Simulation summary

Task: estimate the LDA result for Al7As2Sb5 [R3m] (uniaxially strained by -1% along [11-20]).
Answer: computed energy gap 0.3 eV